{"formula": "clean NiSi(010) surface (indexed in Pnma with b as the shortest axis)", "case": "surface Ni atom (bonded to H and 5 Si, and to Si of the adsorbate; 0.2 Å above the adsorbate-free surface's top heavy atom) beside intact adsorbed trisilylamine, adsorbate coverage of 0.89 per nm²", "xc": "RPBE ΔSCF on r2SCAN+rVV10 geometries", "remark": "its lab check passed, but had no case like this; the thin slab distorts; the surface is metastable, as it has a lower form; partly dissociated, with a bond stretched by over 18%; at best metastable, as a reacted form is lower", "ΔBE(Ni 2p3/2) vs. the substrate peak [eV]": -0.54}